Simulation summary

Calculations on B2 ScAl in Pm-3m with DFT-r2SCAN yield a volume per atom of 19.1 Å3/atom.
With DFT-r2SCAN, we obtain for β-V2N in P-31m an intermediate principal plasma energy normalized to the largest of 0.82, an integrated solar absorptance A_sol of an optically flat surface of 40 %, a luminous transmittance in daylight (10 nm film) of 15 %, a plasmonic quality factor −ε_1/ε_2 at 633 nm of 0.00, a R(633 nm) of 59 % and a ΔR between polarizations at 633 nm of 1 points.
Calculations on Heusler ScPd2In in Fm-3m with DFT-r2SCAN yield a width of the photon-energy range with indefinite permittivity of 0.00 eV, a C* value in CIELAB colour space of 12, a CIELAB L* of 65, an a* of 12, a CIELAB b* of 0.0 and a plasma energy (minimum over polarisation directions) of 5.90 eV.
With DFT-r2SCAN, we obtain for Sc2RuZn3 in P6_3/mmc a shear modulus G of 41 GPa and an E-modulus of 111 GPa.
With DFT-PBEsol, we obtain for TaFeGe in Pnma a net spin moment of 0.00 μB per atom.
With r2SCAN, with independent particles, we obtain for Fe2CoCu in I4/mmm an extinction coefficient k of the film at 193 nm of 1.79 and a film refractive index at 193 nm of 1.19.
Calculations on NaHf3S6 in P-3m1 with G0W0@r2SCAN yield a Fermi-level band narrowing in r2SCAN-based single-shot GW of -10 %, a width of the occupied bands in r²SCAN-based single-shot GW of 0.48 eV and a Z(E_F) from r2SCAN-based G0W0 of 0.652.
With r2SCAN+U, we obtain for MgFeGeO4 in Pnma an E_f of -2.16 eV per atom.
With DFT-r2SCAN, we obtain for NaInTe2(310) in I4/mcm a specific surface energy of 0.26 J/m².
With DFT-HSE06, we obtain for Cu2ZnSiTe3S in Cm a computed minimum direct band gap of 1.30 eV.
With DFT-r2SCAN, we obtain for GaAl2N3 in Cmc2_1 a low-frequency dielectric constant of 8.7.
With phonons alone in r2SCAN, at 300 K, we obtain for TiMoTc2 in Fm-3m a r2SCAN electron mean free path at room temperature, including any spin-orbit correction of 21.9 nm and a phonon-limited electrical resistivity at room temperature (r2SCAN, including any spin-orbit correction) of 10.80 micro-ohm cm.
Calculations on Cs12K3Au4 in Im-3m with DFT-r2SCAN yield a maximum local moment m_max of 0.03 Bohr magnetons, a volume magnetization μ_0M of 0.00 T and a modulus of the electron spin polarization P(E_F) of 0.00 %.
Calculations on Zn2Al2S5 in P21 with r2SCANh, of the electrons alone, at long wavelengths yield a birefringence δ of 0.017 and a refractive index n of 2.160.
Calculations on In3S4(0001) in R-3m with r2SCAN+rVV10 yield a specific surface energy of 0.14 J/m².
With r2SCAN+U, we obtain for the (01-12) surface of NiGe(BO3)2 in R-3 a specific surface energy of 1.17 J/m².
Calculations on AlTe in P6_3/mmc with r2SCAN+rVV10 yield an aa component of the lattice thermal conductivity tensor at room temperature (BTE with r2SCAN force constants) of 24.44 W/(m K), a lattice thermal conductivity along the b axis at room temperature (BTE, r2SCAN) of 24.44 W/(m K), a r2SCAN BTE lattice thermal conductivity along c at room temperature of 1.78 W/(m K), a thermal-conductivity-weighted median phonon mean free path at room temperature from r2SCAN BTE calculations of 103.4 nm, an isotopically pure average lattice thermal conductivity at room temperature (r2SCAN, BTE) of 19.11 W/(m K) and a τ_4ph⁻¹/τ_tot⁻¹ for heat-carrying modes (r2SCAN-BTE, T = 300 K) of 14.7 %.
Calculations on Mg2Cd2Te3Se in Cm with DFT-HSE06 yield a computed minimum direct band gap of 2.13 eV.
Calculations on Cu2HgSiTe2Se2(113) in Fmm2 with r2SCAN+rVV10 yield a specific surface energy of 0.48 J/m².
Calculations on Sr3MgZn3 in Cmcm with DFT-r2SCAN yield an E_f of -0.18 eV per atom.
Calculations on KSnIO6 in P312 with DFT-HSE06 (remark: without LO-TO splitting) yield a maximum zone-center phonon frequency (no LO-TO splitting) of 716 cm^-1.
With DFT-r2SCAN, we obtain for Zn2GeSiAs4 in I-4 an ε_inf of 12.11, a lowest Γ-point optical vibrational wavenumber of 78 cm^-1, a highest optical phonon frequency for q → 0 including the nonanalytic term of 391 cm^-1 and a 1/ε_∞ − 1/ε_0 of 0.00975.
Calculations on ThGe2(130) in Cmcm with DFT-r2SCAN yield a workfunction of 3.89 eV.
Calculations on Rh2CoAl(211) in Fm-3m with DFT-r2SCAN yield a specific surface energy of 2.33 J/m².